{"compound": "AlGaIn₂O₆", "space_group": "P6̄m2", "system": "-0.8% axial strain in the [0001] direction", "method": "SCAN", "computed Eg^dir [eV]": 2.435}
{"compound": "SnTiBa₂O₆", "space_group": "P4/mmm", "system": "-2% (110) biaxial strain", "method": "DFT-r2SCAN", "computed Eg^dir [eV]": 3.298}
{"compound": "PbAs2Ta2O9", "space_group": "I4/mmm", "method": "DFT-PBE", "computed Eg^dir [eV]": 1.898}
{"compound": "In2ClI", "space_group": "Amm2", "system": "-0.75% uniaxial strain along [010]", "method": "HSE06@PBE", "computed Eg^dir [eV]": 1.691}
{"compound": "Sb₂Te₃ (antimony(III) telluride)", "system": "2D slab", "method": "DFT-r2SCAN", "computed Eg^dir [eV]": 0.977}
{"compound": "Hg₃K₂Ge₂Te₈", "space_group": "C2", "method": "HSE06@PBE", "computed Eg^dir [eV]": 1.240}
{"compound": "SnGe₂Si₃N₈", "space_group": "C2", "system": "+2% (001) biaxial strain", "method": "revPBE+D3(BJ)", "computed Eg^dir [eV]": 2.367}
{"compound": "AlB₂N₃", "space_group": "Cm", "system": "+2% axial strain in the [001] direction", "method": "GW (G0W0@PBE)", "computed Eg^dir [eV]": 4.779}